ωB97X-D3(BJ) run on gaseous Fe(CO)3(CNMe), name: tricarbonyl(methyl isocyanide)iron (remark: a ground state's spin is unsure) finished: zero point energy (ZPE) = 1.939 eV
ωB97X-D3(BJ) run on gaseous MoBr2(CO)⁺, quartet, cation of: dibromo(carbonyl)molybdenum finished: zero point energy (ZPE) = 0.260 eV, harmonic wavenumber of the lowest-frequency vibration = 55 cm^-1, max. harmonic vib. freq. = 2300 cm^-1
ωB97X-D3(BJ) run on gaseous SnMe3(NMe2), name: (dimethylamido)trimethyltin finished: zero point energy (ZPE) = 5.180 eV
ωB97X-D3(BJ) run on gaseous ZnMe(SH)⁺, doublet, cation of: methyl(sulfanyl)zinc finished: zero point energy (ZPE) = 1.205 eV, harmonic wavenumber of the lowest-frequency vibration = 58 cm^-1, max. harmonic vib. freq. = 3183 cm^-1
ωB97X-D3(BJ) run on gaseous SiH2(PMe3)⁻, doublet, in loosely held pieces, anion of: dihydrido(trimethylphosphine)silicon (remark: the ion is at best metastable) finished: zero point energy (ZPE) = 3.417 eV
ωB97X-D3(BJ) run on gaseous NbFCl⁻, triplet, anion of: chlorofluoroniobium (remark: a ground state's spin is unsure) finished: zero point energy (ZPE) = 0.064 eV
ωB97X-D3(BJ) run on gaseous Mn(CO)⁻, quintet, anion of: carbonylmanganese finished: zero point energy (ZPE) = 0.159 eV
ωB97X-D3(BJ) run on gaseous Ru(NH3), name: ammineruthenium (remark: a ground state's spin is unsure) finished: zero point energy (ZPE) = 1.006 eV, harmonic wavenumber of the lowest-frequency vibration = 245 cm^-1, max. harmonic vib. freq. = 3612 cm^-1